Calculated properties

YNbGe in I4/mmm was studied in SCAN, where its N(E) within ~0.2 eV of EF equals 1.013 states/eV per atom.
Within rSCAN, trigonal C2 Nb1 Ta1 in P-3m1, trigonal (remark: doubtful) is found to have a N(E) within ~0.2 eV of EF of 0.466 states/eV per atom.